With GGA-PBEsol, we obtain for Mg2HgZn2S5 (space group R3m) a formation energy of -0.91 eV per atom.
Calculations on W2RuPt (space group Cmmm) with r²SCAN yield a formation energy of -0.11 eV per atom.
With PET-MAD-S 1.6 (machine-learned potential), we obtain for CaAg4P2 (space group Cmmm) a formation energy of -0.36 eV per atom.
With optB88-vdW, we obtain for Al2Ga2PAs3 (space group Pmm2) a formation energy of -0.51 eV per atom.
With SevenNet-l3i5 (machine-learned potential), we obtain for Mg2ZnO3 (space group P2_1/m) a formation energy of -2.24 eV per atom.
With GGA-PBEsol, we obtain for NaRbKSb (space group F-43m) a formation energy of -0.27 eV per atom.
With optB88-vdW, we obtain for ZrAgZn2 (space group Fm-3m) a formation energy of -0.17 eV per atom.
Calculations on TaCoAl (space group Imma) with GAM yield a formation energy of -0.34 eV per atom.
In the lab, Sc2O2S (hexagonal, P63/mmc) shows a formation enthalpy of -1828 kJ/mol (298 K). Calculations on Sc2O2S (space group P-3m1) with WC yield a formation energy of -3.24 eV per atom.
Calculations on Y2LuAlO6 (space group R-3) with SevenNet-l3i5 (machine-learned potential) yield a formation energy of -3.35 eV per atom.
With GGA-PBEsol, we obtain for Ta2WTi2C5 (space group P3m1) a formation energy of -0.24 eV per atom.
With SevenNet-0 (machine-learned potential), we obtain for CdGeSe2 (space group P4/mmm) a formation energy of -0.35 eV per atom.
With r²SCAN+SOC, we obtain for RuGe (space group R-3m) a formation energy of 0.20 eV per atom.
With r²SCAN, we obtain for ordered SrZn0.5Cd1.5GaSi (space group C2) a formation energy of -0.36 eV per atom.
With DFT-LDA, we obtain for ordered TiPtS3Te0.5Se0.5 (space group Cm) (remark: doubtful: it includes the strain energy of another functional's geometry) a formation energy of -0.87 eV per atom.
Calculations on InSbSeTe2 (space group C2/m) with rVV10 yield a formation energy of -0.25 eV per atom.
With DFT-LDA, we obtain for CdLaYAl (space group F-43m) a formation energy of -0.35 eV per atom.
With DFT-LDA, we obtain for ordered GaP0.8Sb0.2 (space group R3m) a formation energy of -0.32 eV per atom.
Calculations on BaSrCdF6 (space group Imm2) with GAM (remark: doubtful: it includes the strain energy of another functional's geometry) yield a formation energy of -3.35 eV per atom.
With TPSS, we obtain for Sc4NO3 (space group Pm-3m) a formation energy of -2.82 eV per atom.
With r²SCAN+rVV10, we obtain for MgCdZnSe3 (space group R3m) a formation energy of -0.98 eV per atom.
With GGA-PBEsol, we obtain for ordered Ga0.2In0.8N (space group Imm2) a formation energy of -0.08 eV per atom.
With DFT-LDA, we obtain for YSbO4 (space group P2_1/c) (remark: doubtful: it includes the strain energy of another functional's geometry) a formation energy of -2.73 eV per atom.
Calculations on TaVW2 (space group P2/m) with r²SCAN+SOC yield a formation energy of -0.04 eV per atom.
Calculations on Mo3S4SeTe (space group Cm) with HSE06+D3(BJ) (remark: doubtful: it includes the strain energy of another functional's geometry) yield a formation energy of -0.87 eV per atom.
Calculations on Mg2Sn2GeO8 (space group C2) with r²SCAN+D3(BJ)-ATM yield a formation energy of -2.17 eV per atom.
With GGA-PBEsol, we obtain for MgGeBi2 (space group I-42d) a formation energy of 0.11 eV per atom.
With DFT-LDA, we obtain for Sc2TiAlO (space group P4/mmm) (remark: doubtful: it includes the strain energy of another functional's geometry) a formation energy of -1.58 eV per atom.
With HSE, we obtain for double perovskite Cs2AgSbBr6 (space group Fm-3m) a formation energy of -1.23 eV per atom.
Calculations on Ba3Sr3As4P2 (space group P-62m) with MACE-MPA-0 (machine-learned potential) yield a formation energy of -1.04 eV per atom.
With PET-OMat-S (machine-learned potential), we obtain for ordered Cd0.25Hg0.75Te0.75Se0.25 (space group Cm) a formation energy of -0.25 eV per atom.
Calculations on ScZn2SbSO5 (space group P1) with SCAN+rVV10 (remark: doubtful: it includes the strain energy of another functional's geometry) yield a formation energy of -1.97 eV per atom.